First-principles data

trigonal ordered AlP$_{0.5}$As$_{0.375}$Sb$_{0.125}$ (#156) | r2SCAN-L | electron band mass 0.40 m0